formula	space group	case	functional	remark	result	experiment
alpha-Sn	Fd-3m, cubic	(110) facet, film thickness: 7.1 Å, termination: H	LDA	-	electron affinity 3.99 eV	-
Os	P6_3/mmc, hexagonal	(11-20) facet, 12.4 Å thick	r²SCAN	-	E_surf 4.47 J/m2	-
In2STe	-	2D sheet	HSE	doubtful	electron affinity 3.86 eV	-
Bi4GeSe4SnTe4	-	V(Se)^0 center (site 1 of 4) in a sheet, relative to the pure elements, supercell of 28 atoms	LDA	doubtful: it includes the strain energy of another functional's geometry	ΔE_f 1.81 eV	-
Na2PdAs2	Cmcm	-	GGA-PBE	-	enthalpy of formation -0.44 eV/atom	-
PPd3	Pnma, orthorhombic	(010) facet, 3.7 Å thick	GGA-PBE	-	calculated bandgap 0.00 eV	bulk PPd3 (Fe3C type, oP16, Pnma): band gap = 0 eV (a metal, no gap)
O6Pb2SSe	-	2D sheet	GGA-PBEsol	doubtful	electron affinity 2.28 eV	-
HfO8Sn3	I-42m, tetragonal	-	GGA-PBEsol	doubtful: it includes the strain energy of another functional's geometry	enthalpy of formation -2.07 eV/atom	-
Se3TeW2	P-3m1, trigonal	V(Te)^0 center, calculated in a cell of 36 atoms	rev-vdW-DF2	-	calculated widest band gap in the vicinity of the Fermi level 0.568 eV; calculated E_LUMO − E_HOMO 0.568 eV	-
GeHf2O8Si	Immm, orthorhombic	-	GGA-PBE	doubtful: the cell and its end members may not have kept one structure	mixing energy relative to HfSiO4 and HfGeO4 in the Cmmm structure 0.468 meV per atom	-
Al2NP	P3m1, trigonal	(11-20) facet, 7.0 Å thick	HSE	-	electron affinity 3.35 eV	-
costibite (CoSSb)	-	(100) facet, 8.9 Å thick	r²SCAN	doubtful: it includes the strain energy of another functional's geometry	E_surf 1.26 J/m2	-